{"formula": "GaInS₂", "sg": "R3m", "xc": "DFT-LDA", "volume per atom [A^3/atom]": 22.7}
{"formula": "PbBaO₃", "sg": "Imma", "case": "-0.5% [100] uniaxial strain", "xc": "DFT (PBEsol)", "min. optical phonon freq. at Γ (imag. as negative) [cm-1]": 67.98}
{"formula": "Pb₃S₂Se", "sg": "I4/mmm", "xc": "WC", "CBM effective mass [m0]": 0.13}
{"formula": "Ti₂SiGe", "sg": "Pmmm", "case": "under 5 GPa pressure", "xc": "DFT-LDA", "remark": "doubtful", "Fermi-level density of states [states/eV per atom]": 0.509}
{"formula": "PbGe₁₅", "sg": "P3m1", "xc": "rSCAN", "DOS within ~0.4 eV of EF [states/eV per atom]": 0.077}
{"formula": "GeSi₂O₆", "sg": "C2", "xc": "DFT (PBEsol)", "min. Ge–1NN distance [angstrom]": 1.742, "distance from germanium to the furthest atom in its first coordination sphere [angstrom]": 1.745}
{"formula": "L12 Ni₃Si", "xc": "DFT (r2SCAN)", "remark": "doubtful", "DOS within ~0.2 eV of EF [states/eV per atom]": 0.468}
{"formula": "TiBaO₂S", "sg": "P4/mmm", "case": "under 5 GPa pressure", "xc": "DFT (PBEsol)", "calculated Eg (direct) [eV]": 0.756}
{"formula": "TbAg2Ga", "sg": "Fm-3m", "case": "-0.8% uniaxial strain along [001]", "xc": "DFT (PBEsol)", "volume per atom [A^3/atom]": 19.1}
{"formula": "C49 ZrSi₂", "case": "under biaxial strain of -1% in the (001) plane", "xc": "DFT (PBEsol)", "distance from silicon to the furthest atom in its first coordination sphere [angstrom]": 2.922, "strain component in the direction normal to (001) [%]": 0.581}
{"formula": "TaWCo6", "sg": "P4/mmm", "case": "+1.6% biaxial strain in the (001) plane", "xc": "DFT-LDA", "DOS within ~0.2 eV of EF [states/eV per atom]": 1.014}
{"formula": "W3NbGeSi7", "sg": "Cm", "xc": "optB88-vdW", "calculated band gap [eV]": 0.00}